Simulation summary

rev-vdW-DF2 predicts that Co(acac)2 adsorbed on Si-terminated CoSi2(111) precovered with 16.1 Si per nm² (1.49 nm² cell, acac: acetylacetonate) has a shortest Co-Si distance (adsorbate Co, surface Si) of 2.28 Å, a shortest O-Si distance (adsorbate O, surface Si) of 1.66 Å, a maximum Co-C bond length within the adsorbate of 2.23 Å, a longest C–C bond in the adsorbed species of 1.51 Å, a maximum Co-O bond length within the adsorbate of 2.02 Å and a maximum C-O bond length within the adsorbate of 1.42 Å.
HSE06 on r²SCAN geometries predicts that an In atom (bonded to 5 O; 2.46 Å from the defect) at interstitial H (charge -1; as H on metal; nearest metals In at 1.8 Å, In at 2.2 Å, Zn at 2.4 Å, In at 2.5 Å and In at 3.1 Å) in a-In–Ga–Zn–O with cation ratio In:Ga:Zn = 4:2:3 (remark: such values missed their lab check, which had only other elements; a learned potential made the glass; usually not the lowest form at this charge) has a ¹¹⁵In quadrupole coupling C_Q (eQV_zz/h) of 264 MHz.
r²SCAN+rVV10 predicts that a C atom (bonded to 3 H and N; one of 9 alike) of intact adsorbed Ta(NMe2)5 on bare Rh(111) (coverage 1.01 per nm²) (remark: at best metastable, as a reacted form is lower) has a minimum C–H bond length of 1.09 Å, a distance from C to its farthest bonded H neighbor of 1.10 Å, an internuclear distance of the carbon-nitrogen bond of 1.46 Å and a height h above the top non-H atom of the adsorbate-free slab of 4.8 Å.
DD-RSH-CAM gives the Be_W defect in 2H-tungsten diselenide (P63/mmc) (remark: a lower state may be missing) a trap level Et − Ev (0/−1) of 0.49 eV, a trap depth Ec − Et (0/−1) of 1.02 eV, a trap level Et − Ev (−1/−2) of 1.00 eV and a trap depth Ec − Et (−1/−2) of 0.50 eV.
PW6B95-D3(BJ)//ωB97X-D3(BJ) predicts that an intermediate minimum on the potential energy surface for the gas-phase ligand exchange IrF6 + BH3 → IrHF5 + BH2F (quartet, whose only reacting bonds are the old Ir-F and the new B-F) (remark: not checked against measurements; strong spin-orbit coupling is left out) has an enthalpy minus the summed enthalpies of the isolated reactants, all at 298 K of -78.0 kJ/mol.
RPBE//rev-vdW-DF2 predicts that the reaction Al(CH3CH(CH2)CH3)2(CH2CHCH2)* → Al(CH3CH(CH2)CH3)2* + CH2CHCH2* on Al/Rh-terminated RhAl(110) (remark: this method puts whole depositions too far uphill; a bond is so stretched that an adsorbate may be little more than its pieces) has a reaction energy E_rxn, non-interacting separate adsorbates of -0.22 eV.
transition-state theory with Eckart tunneling on ωB97M-V//ωB97X-D3(BJ) predicts that the gas-phase abstraction Rh(acac)(cod) + OH → Rh(CH3C(O)CHC(CH2)O)(cod) + H2O (acac: acetylacetonate, cod: 1,5-cyclooctadiene) (remark: not checked against measurements; part of the path wasn't followed, so the barrier may be higher; overstated, as the saddle lies below the reactants) has a common logarithm of the limiting high-pressure reaction probability per collision at 100 °C of -3.1, a common logarithm of the limiting high-pressure reaction probability per collision at 200 °C of -3.5, a common logarithm of the limiting high-pressure reaction probability per collision at 300 °C of -3.7 and a common logarithm of the limiting high-pressure reaction probability per collision at 400 °C of -3.8.
ωB97M-V/SMD//B3LYP-D4 predicts that the aqueous oxidation of the Ge-H bond of GeH2(SiH3)-H (a cluster model of SiGe) by peracetic acid (3 further explicit waters, etchant at 1 mol/L, one-step oxidation) (remark: this method missed its lab check; B3LYP-D4 and ωB97M-V disagree, so the saddle may be misplaced; probably too high, as this functional overestimates saddles with a long O-O bond; ωB97M-V's barriers for Ge and SiGe are far above those from measured etch rates) has a gas-phase electronic contribution to the activation free energy at 25 °C of 94.6 kJ/mol, a continuum solvation term of the activation Gibbs energy ΔG‡ at 25 °C of -1.4 kJ/mol, a zero-point vibrational energy (ZPVE) contribution to the Gibbs energy of activation at 25 °C of -4.7 kJ/mol, a ΔH‡_thermal (25 °C, excl. ZPE) of 2.8 kJ/mol and an entropic barrier −TΔS‡ at 25 °C of 42.6 kJ/mol.
harmonic transition-state theory on RPBE//rev-vdW-DF2 gives the reaction Si2Cl6* → 2 SiCl3* on Si-terminated tetragonal MoSi2(112) (remark: the path may rise further; only an estimate, as no saddle converged) a log10 of the reverse reaction rate per site in s⁻¹ at unit coverages and 300 °C of -10.6 and a log10 of the reactive sticking coefficient at 300 °C of -17.1.
HSE06 on r²SCAN+rVV10 geometries predicts that polar orthorhombic (Pca21) HfO2 with Ce on 9.38% of the cation sites (fully relaxed, one Hf29Ce3O64 SQS, lowest unconstrained polarization switching pathway found for 32 f.u.) has a computed E_gap (at the transition state) of 3.90 eV.
optB88-vdW//rev-vdW-DF2 gives the reaction BHOH* → BOH* + H* on Ru(0001) (remark: not checked against measurements; a bond is so stretched that an adsorbate may be little more than its pieces) a reaction energy E_rxn, non-interacting separate adsorbates of -0.18 eV.
HSE06-D3(BJ)//r²SCAN+rVV10 gives bis(ethylcyclopentadienyl)ruthenium adsorbed on a full inhibitor layer of butanethiol (bound by BuSH + OH* → C4H9S* + H2O; 3.3 per nm²), less one molecule per cell, on amorphous HfO2 surface with an OH density of 6.7 nm⁻² (surface cell area 1.19 nm²) (remark: not checked against measurements; one patch of a glass that a learned potential made) a molecular adsorption energy (negative if bound) of -1.14 eV.